First-principles data

r²SCAN predicts that Ag2Pt2MgBa (Cmmm) has a mass per unit volume of 9.95 g/cm³, a cohesive energy (E_coh) of 3.93 eV/atom and a DOS at the Fermi level of 0.302 per eV per atom. r²SCAN+U gives ScVO3 (Pnma) a mass per unit volume of 4.62 g/cm³ and an energy above the lowest-energy combination of other phases of 31 meV/atom. GGA-PBEsol gives dicalcium cuprate (Immm) a mass per unit volume of 4.34 g/cm³. As measured, Ca2CuO3 (Immm) has a density of 4.21 g/cm³ (single crystal, X-ray density). r²SCAN predicts that Y4SrBa2O9 (R3c) has a mass per unit volume of 5.37 g/cm³, an energy above the lowest-energy combination of other phases of 11 meV/atom and a cohesive energy (E_coh) of 6.49 eV/atom. r²SCAN gives NaAuCO3 (P4/mcc) a mass per unit volume of 3.83 g/cm³ and a cohesive energy (E_coh) of 4.70 eV/atom. r²SCAN predicts that NaAsTeSe (Cc) has a mass per unit volume of 4.31 g/cm³, an energy above the lowest-energy combination of other phases of -5 meV/atom and a cohesive energy (E_coh) of 2.75 eV/atom. r²SCAN predicts that LiV2O4 (P2/m) has a mass per unit volume of 4.53 g/cm³, an energy above the lowest-energy combination of other phases of 107 meV/atom, a cohesive energy (E_coh) of 5.70 eV/atom and a DOS at the Fermi level of 0.28 per eV per atom. GGA-PBEsol predicts that Co4YGe2 (P4_2/mnm) has a mass per unit volume of 8.34 g/cm³ and a DOS at the Fermi level of 0.77 per eV per atom.